DFT results

With r²SCAN, we obtain for Bi<sub>2</sub>PbK<sub>2</sub>O<sub>6</sub> [C2/m, No. 12] an effective mass of holes in the a direction of 1.4 mₑ, a m*<sub>h</sub>,b of 7.5 mₑ and a hole effective mass perpendicular to the ab plane of 25 mₑ. With r²SCAN+rVV10, we obtain for KGdHgTe3 [Cmcm] an effective mass of holes in the a direction of 0.20 mₑ, a hole effective mass along c of 1.4 mₑ and a m*<sub>h</sub>,b of 1.8 mₑ. With r²SCAN+rVV10, we obtain for Rb2CeNd2Se6 [C2/m] an effective mass of holes in the a direction of 1.1 mₑ, a m*<sub>h</sub>,b of 1.4 mₑ and a hole effective mass perpendicular to the ab plane of 5.7 mₑ. Calculations on C<sub>11</sub>H<sub>11</sub>F<sub>3</sub>O<sub>4</sub> [C2, No. 5] with r²SCAN+rVV10 yield a m*<sub>h</sub>,b of 2.8 mₑ. Calculations on Ba3ZnSb2O9 [P-3m1] with r²SCAN yield a valence-band hole effective mass within the ab plane of 1.8 mₑ and a hole effective mass along c of 4.3 mₑ. With r²SCAN+rVV10, we obtain for NaKCs<sub>2</sub>Te<sub>2</sub> [Ibam, No. 72] a hole effective mass along c of 1.4 mₑ, an effective mass of holes in the a direction of 3.3 mₑ and a m*<sub>h</sub>,b of 6.0 mₑ. With r²SCAN, we obtain for Na3Am2(BO3)3 [Amm2] a m*<sub>h</sub>,b of 4.2 mₑ, a hole effective mass along c of 8.6 mₑ and an effective mass of holes in the a direction of 34 mₑ. Calculations on TaC<sub>10</sub>N<sub>2</sub>H<sub>10</sub>Cl<sub>4</sub> [C2/m, No. 12] with r²SCAN+rVV10 yield a hole mass 28° off [101] of 5.2 mₑ and a m*<sub>h</sub>,b of 8.7 mₑ.